Simulation summary

formula & space group & case & functional & remark & result \\
\hline
PtCu3Al & #44 & shear strain of +3.38% between the [001] and [100] directions & PBEsol & - & density of states within about 0.2 eV of the Fermi level 0.311 states/eV per atom; energy relative to the unstrained cell 2.373 meV/atom; shear stress 1.792 GPa \\
L12 VRh3 & - & biaxially strained by +2.4% in the (111) plane, cell otherwise fixed & PBEsol+DMFT & - & largest lasting moment of a d shell in the paramagnet 0.164 μB; largest instantaneous moment of a d shell 1.889 μB; mass enhancement of the quasiparticles 1.220 \\
CaInI3 & #160 & - & rVV10 & - & formation energy -1.40 eV/atom \\
Ca2AgBiTe4 & P2/m & - & PET-MAD-S 1.6 (machine-learned potential) & - & formation energy -0.97 eV/atom \\
Nb2Mo5 & I4/mmm & - & PBEsol & - & lowest optical phonon at the zone centre (negative if imaginary) 84.34 cm⁻¹ \\
Hf5TiC2N4 & C2/m & - & r2SCAN & - & lattice constant a 16.52 Å; lattice constant b 3.189 Å; lattice constant c 5.547 Å; density 12.28 g/cm³; mean distance to the nearest neighbour 2.235 Å; β of the conventional cell 109.2 ° \\
Ag2As2S7 & #12 & - & PET-MAD-S 1.6 (machine-learned potential) & - & lowest optical phonon at the zone centre (negative if imaginary) -271.3 cm⁻¹ \\
Cd2AuZn3 & R-3m & +1% biaxial strain in the (0001) plane & r2SCAN & - & density of states within about 0.2 eV of the Fermi level 0.237 states/eV per atom; mean in-plane stress, positive in tension 1.233 GPa \\
HfRu4Zn2Ge & #123 & - & vdW-DF2 & - & volume 15.8 Å³/atom \\
FePd2Ni & #10 & external pressure of 4 GPa & PBEsol & - & lattice constant a 4.476 Å; lattice constant b 2.659 Å; lattice constant c 4.589 Å; density 10.61 g/cm³; mean distance to the nearest neighbour 2.593 Å; shortest distance from Pd to its first shell of neighbours 2.593 Å \\
Ba2IrCuO6 & #225 & - & PBEsol+SOC & - & density of states within about 0.2 eV of the Fermi level 0.993 states/eV per atom \\
Mg4PdPt2 & #166 & - & HSE06 & - & elastic constant C33 139.6 GPa; elastic constant C44 34.42 GPa; Poisson's ratio (Hill average) 0.324; longitudinal speed of sound in a polycrystal 4.189 km/s; transverse speed of sound in a polycrystal 2.139 km/s; elastic Debye temperature 274.4 K \\
Fe2PdMn6 & #12 & - & PBEsol+DMFT & not the ground state & largest lasting moment of a d shell in the paramagnet 1.759 μB; largest instantaneous moment of a d shell 2.631 μB; mass enhancement of the quasiparticles 2.572 \\
LiHf2Cl6 & #162 & external pressure of 2 GPa & revTPSS & - & density of states within about 0.2 eV of the Fermi level 0.755 states/eV per atom \\
VNi6Si & #123 & - & r2SCAN & - & formation energy -0.32 eV/atom \\
La2CuO4 & #64 & shear strain of +1.5% between the [001] and [100] directions & r2SCAN & - & density of states within about 0.4 eV of the Fermi level 0.142 states/eV per atom; energy relative to the unstrained cell 0.911 meV/atom; shear stress 1.429 GPa \\